Formula	Case	Method	Remark	Result
amorphous In-Ga-Zn oxide (In:Ga:Zn = 1:3:6)	O atom (bonded to 1 In, 1 Ga and 1 Zn; 3.21 Å from the defect) at an O vacancy holding one H (charge -1; as H on metal; the missing O was bonded to 1 Ga and 3 Zn; nearest metals Ga at 1.8 Å, Zn at 1.9 Å, Zn at 2.2 Å, Zn at 2.6 Å and Zn at 3.3 Å)	r²SCAN	such values missed their lab check; a learned potential made the glass; metals trap two of the electrons, and in HSE06 such forms are almost never as stable as charge +1	quadrupole coupling C_Q of ¹⁷O 5.41 MHz; field-gradient asymmetry η 0.37
amorphous InGaZnO4 with a low mass density of 5.24 g cm⁻³	O atom (bonded to 2 In, 1 Ga and 1 Zn; to 2 In and 1 Zn without the defect; 3.40 Å from the defect) at an O vacancy (charge +2; the missing O was bonded to 1 In, 1 Ga and 1 Zn; nearest metals Zn at 2.2 Å, Ga at 3.0 Å, Zn at 3.4 Å, In at 3.4 Å and Zn at 3.4 Å)	LAK on r2SCAN geometries	such values missed their lab check; a learned potential made the glass; the structure isn't a minimum in HSE06; includes a lasting rearrangement of the glass	quadrupole coupling C_Q of ¹⁷O 5.30 MHz
amorphous Ga2O3	O atom (neighbours Ga at 1.90 Å (which has 4 O), Ga at 2.00 Å (4 O), Ga at 2.12 Å (4 O), Ga at 2.14 Å (5 O); 2.28 Å from the defect) at an O vacancy (charge 0; the missing O was bonded to 3 Ga; nearest metals Ga at 1.5 Å, Ga at 1.7 Å, Ga at 2.0 Å, Ga at 2.8 Å and Ga at 3.1 Å)	r²SCAN	such values missed their lab check; a learned potential made the glass	quadrupole coupling C_Q of ¹⁷O -3.77 MHz; field-gradient asymmetry η 0.21
amorphous In-Zn oxide (In:Zn = 5:1)	O atom (bonded to 3 In and 1 Zn; 3.20 Å from the defect) at an O vacancy holding one H (charge +1; as H on metal; the missing O was bonded to 4 In; nearest metals In at 2.0 Å, In at 2.2 Å, In at 2.8 Å, In at 3.0 Å and In at 3.6 Å)	r²SCAN	such values missed their lab check; a learned potential made the glass; the sign means little, as η is near 1	quadrupole coupling C_Q of ¹⁷O -2.71 MHz; field-gradient asymmetry η 0.90
amorphous indium gallium oxide with an atomic In:Ga ratio of 3:1	O atom (bonded to 2 In and 1 Ga; 3.59 Å from the defect) at interstitial H (charge -1; as H on metal; nearest metals In at 1.8 Å, In at 2.2 Å, In at 2.5 Å, In at 3.0 Å and In at 3.1 Å)	HSE06 on r2SCAN geometries	such values missed their lab check; a learned potential made the glass; usually not the lowest form at this charge	quadrupole coupling C_Q of ¹⁷O 6.02 MHz
amorphous InGaZnO_x (In/Ga/Zn molar ratio 5/1/6)	O atom (bonded to 1 In and 3 Zn; 3.38 Å from the defect) at an O vacancy (charge +2; the missing O was bonded to 1 In, 1 Ga and 2 Zn; nearest metals In at 2.2 Å, Zn at 2.6 Å, Zn at 2.8 Å, Ga at 2.9 Å and Zn at 3.0 Å)	HSE06 on r2SCAN geometries	such values missed their lab check; a learned potential made the glass; the structure isn't a minimum in HSE06	quadrupole coupling C_Q of ¹⁷O 1.76 MHz
amorphous InGaZnO_x (In/Ga/Zn molar ratio 3/1/1)	O atom (bonded to 3 In and 1 Ga; 2.70 Å from the defect) at an O vacancy holding one H (charge +1; as H on metal; the missing O was bonded to 3 In; nearest metals In at 2.1 Å, In at 2.1 Å, In at 2.1 Å, Ga at 3.5 Å and In at 3.8 Å)	r²SCAN	such values missed their lab check; a learned potential made the glass	quadrupole coupling C_Q of ¹⁷O 2.38 MHz; field-gradient asymmetry η 0.59
amorphous In-Ga-Zn oxide (In:Ga:Zn = 1:1:2)	O atom (bonded to 3 In and 1 Zn; 2.57 Å from the defect) at interstitial H (charge -1; as H on metal; nearest metals In at 1.8 Å, In at 1.9 Å, Zn at 2.2 Å, Zn at 2.9 Å and Zn at 3.2 Å)	r²SCAN	such values missed their lab check; a learned potential made the glass; usually not the lowest form at this charge; includes a lasting rearrangement of the glass	quadrupole coupling C_Q of ¹⁷O -1.91 MHz; field-gradient asymmetry η 0.65